- ordered SnSi2.5Ge1.5C2 [R3m, #160], at a pressure of 0.5 GPa: GFN1-xTB (tight binding) mean density of states in a window of roughly ±0.4 eV centred on E_F 0.231 states/eV per atom
- ordered Y2PTe0.25Se0.75 [Imm2, #44]: r2SCAN mean density of states in a window of roughly ±0.4 eV centred on E_F 0.356 states/eV per atom
- ZrMn6GaSi5 [P-6m2, #187]: HISS mean density of states in a window of roughly ±0.4 eV centred on E_F 0.286 states/eV per atom, spin polarization around the Fermi energy -24.95 %, largest atomic spin magnetic moment 2.811 Bohr magnetons
- Y6As2Sb3Bi [C2/m, #12]: OFR2 mean density of states in a window of roughly ±0.4 eV centred on E_F 0.132 states/eV per atom
- ZrTi2PdNi3P4 [Pm, #6], under biaxial strain of +3% in the (001) plane, other dimensions fixed: r2SCAN mean density of states in a window of roughly ±0.4 eV centred on E_F 0.423 states/eV per atom, half-trace of the in-plane stress tensor (compression negative) 9.325 GPa
- Pd3Te8 [R-3, #148], at a pressure of 2 GPa: SCAN mean density of states in a window of roughly ±0.4 eV centred on E_F 0.492 states/eV per atom
- ZrPd6Ga [Amm2], +1.5% biaxial strain in the (001) plane: HSE06 mean density of states in a window of roughly ±0.4 eV centred on E_F 0.219 states/eV per atom
- molybdenum monoarsenide [Cmcm, #63], constrained to the NbAs lattice: mBEEF mean density of states in a window of roughly ±0.4 eV centred on E_F 0.733 states/eV per atom
- NbMn2Ga [Fm-3m, #225], opposite spins on successive (111) layers: AM05 mean density of states in a window of roughly ±0.4 eV centred on E_F 1.381 states/eV per atom, largest atomic spin magnetic moment 0.000 Bohr magnetons
- Ta10Nb3 [P-1, #2], at a pressure of 3 GPa: r2SCAN mean density of states in a window of roughly ±0.4 eV centred on E_F 1.261 states/eV per atom
- SrPtPb [P213], +3% biaxial strain in the (001) plane: rSCAN mean density of states in a window of roughly ±0.4 eV centred on E_F 0.481 states/eV per atom
- TiCoSi [Pnma, #62], at a pressure of 8 GPa: PBEsol mean density of states in a window of roughly ±0.4 eV centred on E_F 0.746 states/eV per atom
- Zr2V4TaMoGe4 [I4mm, #107], constrained to the Zr2Ti4TaMoGe4 lattice: HSE06 mean density of states in a window of roughly ±0.4 eV centred on E_F 0.361 states/eV per atom
- CrNi12Sn3 [P4/mmm, #123]: r2SCAN mean density of states in a window of roughly ±0.4 eV centred on E_F 0.826 states/eV per atom, spin polarization around the Fermi energy 29.47 %, largest atomic spin magnetic moment 2.412 Bohr magnetons
- TiCuAgF8 [P3m1, #156], at a pressure of 16 GPa: BEEF-vdW (remark: doubtful) mean density of states in a window of roughly ±0.4 eV centred on E_F 0.520 states/eV per atom, largest atomic spin magnetic moment 0.191 Bohr magnetons
- NbCr5Mo6 [Immm, #71]: PBEsol mean density of states in a window of roughly ±0.4 eV centred on E_F 0.669 states/eV per atom
- NbRu4Al3 [Cmmm]: PBEsol mean density of states in a window of roughly ±0.4 eV centred on E_F 0.501 states/eV per atom, total-energy difference E − E(ordered P4/mmm) 8.646 meV per atom
- Ta2CoIrGe2 [Pmc21]: rSCAN (remark: doubtful: the average over energy may be far from the value at the Fermi level itself, and can even change the other way) mean density of states in a window of roughly ±0.4 eV centred on E_F 0.391 states/eV per atom
- Sc6Ag2Ga3Sn [I4mm, #107]: HSE06 mean density of states in a window of roughly ±0.4 eV centred on E_F 0.511 states/eV per atom
- Fe3In4 [C2/m, #12], at a pressure of 4 GPa: PBEsol mean density of states in a window of roughly ±0.4 eV centred on E_F 0.833 states/eV per atom, largest atomic spin magnetic moment 1.994 Bohr magnetons
- Sn5S7 [P-3m1, #164]: r2SCAN mean density of states in a window of roughly ±0.4 eV centred on E_F 0.353 states/eV per atom
- Fe9Al2Ga [C2/m, #12], ordered C2/m structure: HSE06 (remark: doubtful: the cells may be in different spin or electronic states, so their differences needn't come from the stated change) mean density of states in a window of roughly ±0.4 eV centred on E_F 0.336 states/eV per atom, spin polarization around the Fermi energy -31.96 %, largest atomic spin magnetic moment 3.001 Bohr magnetons
- Au8Bi2Sb [C2/m, #12]: PBEsol mean density of states in a window of roughly ±0.4 eV centred on E_F 0.373 states/eV per atom
- NpNi2Si2 [I4/mmm, #139]: LDA mean density of states in a window of roughly ±0.4 eV centred on E_F 1.727 states/eV per atom, largest atomic spin magnetic moment 3.277 Bohr magnetons
- YMn3Ga9 [C2/m, #12], constrained to the YMn3Al9 lattice: HSE06 mean density of states in a window of roughly ±0.4 eV centred on E_F 0.319 states/eV per atom, spin polarization around the Fermi energy -25.91 %, largest atomic spin magnetic moment 3.473 Bohr magnetons
- La4Y2Ge3Se3 [C2/m, #12]: r2SCAN+SOC mean density of states in a window of roughly ±0.4 eV centred on E_F 0.313 states/eV per atom
- Ca2FeO3Br [P4/nmm, #129]: rVV10 (remark: not the ground state) mean density of states in a window of roughly ±0.4 eV centred on E_F 0.407 states/eV per atom, spin polarization around the Fermi energy -71.92 %, largest atomic spin magnetic moment 3.301 Bohr magnetons
- MnFe8Ni3 [Pmmm, #47]: r2SCAN mean density of states in a window of roughly ±0.4 eV centred on E_F 0.648 states/eV per atom, spin polarization around the Fermi energy -55.64 %, largest atomic spin magnetic moment 3.531 Bohr magnetons
- PdTi7Ge4 [P-3m1, #164]: r2SCAN mean density of states in a window of roughly ±0.4 eV centred on E_F 0.691 states/eV per atom
- Ti2PtAl3 [P6_3/mmc, #194], +2% equibiaxial strain in (0001): r2SCAN mean density of states in a window of roughly ±0.4 eV centred on E_F 0.470 states/eV per atom, spin polarization around the Fermi energy -14.61 %, largest atomic spin magnetic moment 1.065 Bohr magnetons
- V5Ni [P63/mmc], on the lattice of Ta5Ni: PBEsol mean density of states in a window of roughly ±0.4 eV centred on E_F 1.740 states/eV per atom, spin polarization around the Fermi energy 3.85 %, largest atomic spin magnetic moment 0.412 Bohr magnetons
- Ru4NiAl3 [P4/mmm, #123]: PBEsol mean density of states in a window of roughly ±0.4 eV centred on E_F 0.803 states/eV per atom